{"compound": "SnCa2O4", "space_group": "Pbam", "system": "Mo-for-Ca substitution, 1 in 8", "method": "r2SCAN+SOC", "remark": "doubtful: the moment doesn't fit the electron count, so bands are partly filled on this k-mesh", "total spin moment ms of the cell [Bohr magnetons]": 2.748, "largest on-site spin moment [Bohr magnetons]": 2.334, "magnitude of the largest atomic orbital magnetic moment [Bohr magnetons]": 0.052}
{"compound": "Al2NP", "space_group": "R3m", "system": "Sn-for-P substitution, 1 in 7", "method": "DFT-LDA", "remark": "doubtful", "total spin moment ms of the cell [Bohr magnetons]": 0.188, "largest on-site spin moment [Bohr magnetons]": 0.011}
{"compound": "Mg2KCsSb2", "space_group": "P4mm", "system": "neutral interstitial Cu, 24-atom cell", "method": "MS-B86bl", "total spin moment ms of the cell [Bohr magnetons]": 1.001, "largest on-site spin moment [Bohr magnetons]": 0.119}
{"compound": "In5NP4", "space_group": "Cm", "system": "neutral vacancy on the P sublattice (site 3 of 4), 30-atom cell", "method": "optPBE-vdW", "remark": "doubtful: the moment doesn't fit the electron count, so bands are partly filled on this k-mesh", "total spin moment ms of the cell [Bohr magnetons]": 0.540, "largest on-site spin moment [Bohr magnetons]": 0.037}